Calculated properties

aqueous cleavage of the B-O bond of B(OH)2-OPO(OH)2 (a cluster model of borophosphosilicate glass) by H3PO4, associative pathway, 3 additional explicit waters, etchant concentration 1 mol/L by r2SCAN-D4/SMD//B3LYP-D4 (remark: this method missed its lab check; the change with temperature is unreliable; a lower path may exist) -> decadic logarithm of the Eyring–Polanyi rate per bond in s⁻¹ at 80 °C with etchant at 1 mol dm⁻³ 9.7, decadic logarithm of the Eyring–Polanyi rate per bond in s⁻¹ at 160 °C with etchant at 1 mol dm⁻³ 8.7
water attack on cluster-modeled SiO2 (Si(OH)F2-OSiH3) with Si-O bond rupture in aqueous solution, no additional explicit waters, 1 M etchant, associative pathway by PBE0-D3(BJ)/SMD//B3LYP-D4 (remark: this method missed its lab check; the change with temperature is unreliable) -> common logarithm of the transition-state theory (TST) rate per bond per second in pure water at 80 °C -5.2, common logarithm of the transition-state theory (TST) rate per bond per second in pure water at 160 °C -2.8
the aqueous oxidation of the Si-H bond of SiH(SiH3)(OH)-H (a cluster model of silicon) by HO2⁻, 3 further explicit waters, etchant at 1 mol/L, multistep oxidation by PBE0-D3(BJ)/SMD//B3LYP-D4 (remark: this method missed its lab check; the change with temperature is unreliable) -> decadic logarithm of the Eyring–Polanyi rate per bond in s⁻¹ at 80 °C with etchant at 1 mol dm⁻³ 5.1
aqueous cleavage of the Si-O bond of Si(OH)3-OAs(OH)2 (a cluster model of arsenic-doped oxide) by HF with HCl, 3 additional explicit water molecules, 1 M preassociated etchant, associative pathway by ωB97M-V/C-PCM//B3LYP-D4 (remark: this method missed its lab check; the change with temperature is unreliable) -> log10 of the per-bond transition state theory rate in s⁻¹ at 80 °C with 1 M preformed etchant complex 5.4
aqueous cleavage of the Sn-O bond of Sn(OH)3-OIn(OH)2(H2O) (a cluster model of an oxide of In, Ga, Zn or Sn, such as IGZO or ITO) by acid hydrolysis with H3O⁺, 3 additional explicit water molecules, 1 M etchant, hydrolysis by PBE0-D3(BJ)/SMD//B3LYP-D4 (remark: this method missed its lab check; the change with temperature is unreliable; the metal has fewer neighbors than in many solids, so may react far more easily than its film; the metal may hold too few waters; ωB97M-V's barriers on metals are below measured ones; forms with a further bridge, which can be much lower, were left out) -> decadic logarithm of the Eyring–Polanyi rate per bond in s⁻¹ at 80 °C with etchant at 1 mol dm⁻³ 5.5, decadic logarithm of the Eyring–Polanyi rate per bond in s⁻¹ at 160 °C with etchant at 1 mol dm⁻³ 6.7
aqueous cleavage of the Si-N bond of SiCl(OH)2-NHSiH3 (a cluster model of nitride with leftover Cl) by H2F3⁻, associative pathway, 3 additional explicit waters, etchant concentration 1 mol/L by r2SCAN-D4/SMD//B3LYP-D4 (remark: this method missed its lab check; the change with temperature is unreliable; ωB97M-V's Si-N barriers are far below those from measured etch rates) -> decadic logarithm of the Eyring–Polanyi rate per bond in s⁻¹ at 80 °C with etchant at 1 mol dm⁻³ 7.1
the aqueous cleavage of the Si-Si bond of Si(SiH3)(OH)2-SiH3 (a cluster model of silicon) by HF2⁻, 6 further explicit waters, etchant at 1 mol/L, associative path by r2SCAN-D4/SMD//B3LYP-D4 (remark: this method missed its lab check; the change with temperature is unreliable) -> decadic logarithm of the Eyring–Polanyi rate per bond in s⁻¹ at 80 °C with etchant at 1 mol dm⁻³ 3.4
Ga–N bond cleavage in GaCl2(H2O)-NH2 (a cluster model of GaN) by HCl in aqueous solution, reactants plus 3 explicit H2O, preformed etchant complex conc. 1 M, incoming group attaches to the metal first by LC-ωPBE-D3(BJ)/SMD//B3LYP-D4 (remark: this method missed its lab check; the change with temperature is unreliable; the metal has fewer neighbors than in many solids, so may react far more easily than its film; the metal may hold too few waters; ωB97M-V's barriers on metals are below measured ones) -> log10 of the per-bond transition state theory rate in s⁻¹ at 80 °C with 1 M preformed etchant complex 6.0
scission by HF(aq) with H3PO4(aq) of the Si–N bond in the Si(NHSiH3)(NH2)2-NHSiH3 cluster model of SiN_x, 3 additional explicit water molecules, 1 M preassociated etchant, associative pathway by PBE0-D3(BJ)/SMD//B3LYP-D4 (remark: this method missed its lab check; the change with temperature is unreliable; probably overstates the barrier, as another protonated group would leave first; ωB97M-V's Si-N barriers are far below those from measured etch rates) -> log10 of the per-bond transition state theory rate in s⁻¹ at 80 °C with 1 M preformed etchant complex 6.7, log10 of the per-bond transition state theory rate in s⁻¹ at 160 °C with 1 M preformed etchant complex 8.1
aqueous Si-Si bond cleavage of Si(OH)F-Si by HF2⁻ plus NH4⁺, ten-atom silicon cage capped with H, edge site, as on the (100) face (cluster model), 3 additional explicit water molecules, 1 M preassociated etchant, associative pathway by PBE0-D3(BJ)/SMD//B3LYP-D4 (remark: this method missed its lab check; the change with temperature is unreliable) -> log10 of the per-bond transition state theory rate in s⁻¹ at 80 °C with 1 M preformed etchant complex 4.3
aqueous GeF3-OSiH3 + HCl reaction (Ge–O cleavage, SiGe oxide cluster model), 3 additional explicit water molecules, 1 M preassociated etchant, associative pathway by ωB97M-V/C-PCM//B3LYP-D4 (remark: this method missed its lab check) -> log10 of the per-bond transition state theory rate in s⁻¹ at 25 °C with 1 M preformed etchant complex 5.2
the aqueous cleavage of the Hf-O bond of Hf(OH)3-OY(OH)2(H2O) (a cluster model of doped or mixed HfO2) by H2O2 (keeping its O-O bond), 3 further explicit waters, etchant at 1 mol/L, a path on which the metal first binds the new group by r2SCAN-D4/SMD//B3LYP-D4 (remark: this method missed its lab check; the change with temperature is unreliable; the metal has fewer neighbors than in many solids, so may react far more easily than its film; the metal may hold too few waters; ωB97M-V's barriers on metals are below measured ones; forms with a further bridge, which can be much lower, were left out) -> decadic logarithm of the Eyring–Polanyi rate per bond in s⁻¹ at 80 °C with etchant at 1 mol dm⁻³ 4.3